Calculated properties

1. (111)-oriented Si slab with each top Si atom singly terminated by Cl, recoil ejection of Si from the surface, kick along the outward normal to the Si atom, which has 4 Si-Si bonds to the surface and lies 2.83 Å below the highest atom, 1.15 nm² cell at 0 K, one trajectory after a recoil of 14.1 eV: r2SCAN molecular dynamics force pulling the Si back (at 49.03 fs) 0.68 eV/Å, force pulling the Si back (at 57.19 fs) 1.32 eV/Å, force pulling the Si back (at 67.77 fs) 2.00 eV/Å, force pulling the Si back (at 80.15 fs) 1.67 eV/Å, force pulling the Si back (at 92.57 fs) 1.36 eV/Å, force pulling the Si back (at 110.62 fs) 0.69 eV/Å